Q: What does r²SCAN give for the (11-20) twin boundary of TaN with the WC structure?
A: The closest N-N approach is 2.56 Å, the minimum N-Ta distance is 2.09 Å and the closest Ta-Ta approach is 2.88 Å.

Q: What does ωB97M(2) with measured sublimation enthalpies and rev-vdW-DF2's formation energy of the solid give for the reaction [AlH(CH3)2]3(g) + RuO4(g) → RuAl(s) + 2 Al(CH3)3(g) + 5/4 O2(g) + 3/2 H2O(g) (remark: the same calculation in ωB97M-V missed its lab check)?
A: The enthalpy of reaction at 298 K is -1.17 eV.